Simulation summary

hybrid DFT (HSE06) gives CrTi₃ZrN₅ in I4mm, No. 107 (-2.4% biaxial strain in the (001) plane) a maximum local spin moment of 2.140 Bohr magnetons.
MACE-MPA-0 (machine-learned potential) gives InGaPSb in R3m (+1.5% biaxial strain in the (0001) plane, other dimensions held) a ΔE vs. the undeformed cell of 5.110 meV per atom and an average in-plane normal stress (+ tensile, − compressive) of 1.883 GPa.
DFT (PBE) predicts that GeSi9 in R3m (-2.25% biaxial strain in the (0001) plane, other dimensions held) has a mean nearest-neighbor separation of 2.337 Å, a distance from germanium to the closest atom in its first coordination shell of 2.355 Å and a largest Ge–ligand distance in the first coordination shell of 2.400 Å.
DFT (PBEsol) gives Mn₃Co₃In₂N₂ in Pmmm, No. 47 an E_f of -0.18 eV/atom.